Simulation summary

When a nonpolar o-phase (Pbcn) HfO<sub>2</sub> (011) film with 8 layers of metal ions and vacuum on both sides (indices for (a, b, c) = (4.9, 5.7, 5.2) Å, 2 H<sub>2</sub>O(ads) per 38 Å² on each side) is calculated with r2SCAN+rVV10 (remark: not checked against measurements; sensitive to the arrangement of H), the mean cation Bader charge in cation layer 1 (counted from the face with the higher vacuum level) is 2.64 e, the mean cation Bader charge in cation layer 2 (counted from the face with the higher vacuum level) is 2.67 e, the mean cation Bader charge in cation layer 3 (counted from the face with the higher vacuum level) is 2.67 e, the mean cation Bader charge in cation layer 4 (counted from the face with the higher vacuum level) is 2.67 e, the mean cation Bader charge in cation layer 5 (counted from the face with the higher vacuum level) is 2.67 e and the mean cation Bader charge in cation layer 6 (counted from the face with the higher vacuum level) is 2.67 e.